Computed values

Crystal, Space group, System, Theory, Remark, log₁₀ solubility of N (N/host atomic ratio) at 100 °C, log₁₀ solubility of N (N/host atomic ratio) at 400 °C, log₁₀ solubility of N (N/host atomic ratio) at 800 °C
TaSi2, "P6222, hexagonal", "N in an interstitial position, P_N2 = 1 bar, solid solution only, compounds not considered", RPBE on rescaled r2SCAN geometries, not checked against measurements, -34.1, -21.0, -14.9
Ti2AlC, "P63/mmc, hexagonal", "N in an interstitial position, NH3 and H2 partial pressures of 1 bar each, compound formation neglected", r²SCAN, "not checked against measurements; beyond the dilute limit, so only a formal value", 11.3, 6.6, 4.6
NiSi2, "Fm-3m, cubic", "N in an interstitial position, P_N2 = 1 bar, solid solution only, compounds not considered", r²SCAN, not checked against measurements, -24.6, -15.2, -10.8